Calculated properties

We ran r²SCAN on CaLi4P2 (#166) and found that its effective mass of electrons is 0.45 m_0.
When vacancy-ordered double perovskite Rb2PtCl6 (Fm-3m) (+1% biaxial strain in the (001) plane) is calculated with PBEsol (remark: doubtful: the result may have an error that comes from the set-up or the analysis), the effective mass of electrons is 0.70 m_0.
When K2GeI6 (I4/m) is calculated with PBEsol, the effective mass of electrons is 0.18 m_0.
When Cd2Mn2SSe3 (#1) (uniaxial strain ε = -1.2% along [001]) is calculated with AK13, the effective mass of electrons is 0.41 m_0.